When Fe4Ni3 (R3m, No. 160) is calculated with r2SCAN, the theoretical E_gap is 0.00 eV.

When the (010) surface of double perovskite Ca2AlTaO6 (film 5.4 angstroms in thickness) is calculated with HSE06, the theoretical E_gap is 4.59 eV.

When Sc4Hf3ZrIr4Co4 (P-43m) is calculated with PBEsol, the theoretical E_gap is 0.00 eV.

When the (110) surface of CdHgSeTe (Pmc21, No. 26) (film 7.7 angstroms in thickness) is calculated with HISS, the theoretical E_gap is 2.00 eV.

We ran HISS on a (001) slab of Ni2Al5 (roughly 10 angstroms thick) and found that its theoretical E_gap is 0.00 eV.

We ran HSE06 on LiMgCl2Br (P21/m, No. 11) and found that its theoretical E_gap is 6.15 eV.

We ran LDA on Ca2PtO4 (Pbam, No. 55) and found that its theoretical E_gap is 0.87 eV.

We ran HSE06 on Li2Cu2In8AsP3S8 (Pm) and found that its theoretical E_gap is 1.30 eV.